[Sn(C3H4N2)(H2O)3]²⁺ = [Sn(C3H4N2)(OH)(H2O)]⁺ + H2O + H⁺ (aqueous), ligand, in any protonation state: imidazole
functional: DLPNO-CCSD(T)/CBS//B3LYP-D4 plus ωB97M-V/SMD solvation with no outer waters and a literature proton hydration energy
remark: the same calculation in ωB97M-V/SMD missed its lab check; the method's mean absolute error on like measurements is 4.4 log units
pKa (25 °C): -0.7

aqueous cleavage of the Si-O bond of Si(OSi(OH)3)2(OH)-OSi(OH)3 (a cluster model of SiO2) by F⁻, 3 additional explicit water molecules, 1 M etchant, associative mechanism
functional: ωB97M-V/SMD//B3LYP-D4
remark: this method missed its lab check; the change with temperature is unreliable
activation free energy at 80 °C (largest rise from the reactants or any earlier minimum): 66.5 kJ mol⁻¹
log10 k (Eyring, per bond, k in s⁻¹, 80 °C, 1 M etchant): 3.0

amorphous 5:1:3 indium-gallium-zinc oxide, O atom (bonded to 1 In, 1 Ga and 2 Zn; 3.70 Å from the defect) at an O vacancy (charge 0; the missing O was bonded to 2 In and 2 Zn; nearest metals Zn at 1.7 Å, Zn at 1.8 Å, In at 2.4 Å, In at 2.7 Å and Zn at 2.7 Å)
functional: r2SCAN
remark: such values missed their lab check; a learned potential made the glass
¹⁷O quadrupole coupling constant (C_Q): -1.49 MHz
η (EFG): 0.59

Al2O3, recoiling O atom, corundum structure, bonded to 4 Al, 190-atom cell at 0 K, kicked along [0.96 -1 0.04 0.74], 29° from pointing at a bonded neighbour, on a line that passes 0.8 Å from the O atom 2.6 Å ahead, one trajectory after a recoil of 46.9 eV
functional: r2SCAN molecular dynamics
potential energy relative to the perfect crystal at 311.82 fs: 19.30 eV
potential energy relative to the perfect crystal at 469.31 fs: 15.49 eV